## MgNi2AgGe2 (100) surface (Pmn2_1), 6.1 Å slab
PBE results
surface energy σ: 1.1 J/m^2

## KNaI2 (R-3m), (11-20) surface, 4.7 Å film
r²SCAN results
remark: doubtful: it includes the strain energy of another functional's geometry
surface energy σ: 0.2 J/m^2